When a W-for-Hf substitution in ferroelectric orthorhombic HfO2 (charge +1, spin 1/2, about C1 symmetry, nucleus: W with 7 O at 1.93 to 2.20 Å, part of the defect and with the most spin) is calculated with DD-PBE0 on HSE06 geometries (remark: the electron may be partly the host's own), the net spin on the atom (in its Voronoi cell) is 0.751 electrons.

When an Au-for-Sn substitution in tetragonal rutile SnO2 (q = +1) is calculated with HSE06 (partly with r²SCAN force constants) + T-matrix (remark: not checked against measurements; the defect's scattering is probably a little low; a charged defect's resonance can depend on the cell's size), the lowest resonant phonon-scattering frequency (sharp or broad, from the scattering phase shifts) is 4.2 THz.

We ran RPBE on Cl diffusion along the Σ7 (321)[-111] symmetric tilt grain boundary in bcc Mo (remark: the same calculation in r2SCAN missed its lab check) and found that its segregation energy from its most stable site in bulk Mo (negative if bound) is -1.86 eV.

When the removal of one surface atom as GeCl2(g) on Ge(111), with one Cl on each top Ge atom, after adsorbing 21.7 O per nm² (1.25 nm² cell) is calculated with rev-vdW-DF2//r²SCAN+rVV10 (remark: not checked against measurements; a rebuilt layer, which a real surface needn't reach; an upper bound), the removal energy (at the easiest site found, with any ligands taken from the surface) is 4.60 eV.

We ran r2SCAN on an O atom (bonded to 3 In and 1 Zn; 3.24 Å from the defect) at an O vacancy (charge +2; the missing O was bonded to 2 In, 1 Ga and 1 Zn; nearest metals In at 2.4 Å, In at 2.5 Å, Ga at 2.6 Å, Zn at 2.9 Å and Zn at 3.0 Å) in amorphous indium gallium zinc oxide with an atomic ratio of In:Ga:Zn = 3:2:1 (remark: such values missed their lab check; a learned potential made the glass) and found that its quadrupole coupling C_Q of ¹⁷O is -3.60 MHz and its field-gradient asymmetry η is 0.81.

When a C atom (in C5O5W; bonded to O and W; C-O 1.15 Å, C-W 1.96 Å) of the adsorbed product of the step W(CO)6 → W(CO)5* + CO on α-cristobalite SiO2(101) surface with 4.9 single silanol groups per nm² (surface coverage 0.61 nm⁻²) is calculated with r²SCAN ΔSCF on r²SCAN+rVV10 geometries (remark: its lab check passed, but had no case like this; the product may have lower forms), the core-level C 1s binding energy (from the vacuum level of the adsorbate-free surface, calibrated to one measured line) is 291.77 eV.

When the reaction Ni(Cp)* → Ni* + (Cp)* on Ni/Si-terminated NiSi(111) precovered with 10.4 O per nm² (1.16 nm² cell) is calculated with rev-vdW-DF2 (remark: the layer has a lower arrangement that the search missed; the saddle has no imaginary mode on a rigid slab; the surface itself rearranges; counts from the reactant's rearranged layer; the top may be too high, as its layer is in a higher form than the reactant's; the search may have missed a lower arrangement of the layer; may include a further rebuilding of the surface), the Ni-C distance in the transition state (breaking bond) is 3.00 Å, the net Bader charge on the adsorbate in the transition state is -0.70 e and the zero-point correction to the forward barrier is -0.01 eV.

When a C atom (bonded to H and 2 C, and to Ru of the surface; one of 2 alike) of intact adsorbed HfCp2Me2 on bare Ru(0001) slab (surface coverage 0.99 nm⁻²) is calculated with PBEsol ΔSCF on r²SCAN+rVV10 geometries (remark: its lab check passed, but had no case like this; partly dissociated, with a bond stretched by over 18%), the core-level C 1s binding energy (from the Fermi level, calibrated to one measured line) is 284.18 eV.